InGaZnO$_{4}$ in the amorphous phase, Zn atom (bonded to 4 O; 3.67 Å from the defect) at interstitial H (charge -1; as a hydroxyl; nearest metals Ga at 2.7 Å, In at 2.8 Å, In at 2.8 Å, Zn at 2.9 Å and In at 2.9 Å) | LAK on r2SCAN geometries (remark: such values missed their lab check; a learned potential made the glass; it may ionize in a larger cell; metals trap two of the electrons, and in HSE06 such forms are almost never as stable as charge +1) | C_Q(⁶⁷Zn) 20.2 MHz